First-principles data

When a near-interfacial O_i defect in the a-HfO2/single-layer WS2 heterostructure (amorphous HfO2 layer, 3.7 Å away from interface 2, bonded to 2 hafnium atom(s) when the charge is 0 and 4 when it is -2) is calculated with HSE06+D3(BJ) (remark: one site in one model; shallow levels aren't counted; includes a wider rearrangement of the stack; the defect moves or rebonds away from this site; its depth differs with its charge), the energetically favoured charge state with the Fermi level at the valence-band maximum of single-layer WS2 is 0.00 e and the charge state with the lowest formation energy for E_F at the CBM of ML WS2 is -2 e.